Calculated properties

Calculations on an oxygen divacancy (V(O)–V(O)) in bixbyite Y2O3 (charge -1, spin 1/2, about C2 symmetry, nucleus: Y with 5 O at 2.23 to 2.33 Å, 3.56 Å from the atom with the most spin, mean of 2 alike) with PBEsol on HSE06 geometries (remark: hardly checked against measurements for such a metal; the orbital term is left out, and may be large; the isotropic part lacks core polarization) yield a ⁸⁹Y isotropic hyperfine coupling constant of 2.37 MHz and an anisotropic ⁸⁹Y hyperfine parameter b (A∥ = a + 2b) of 0.41 MHz.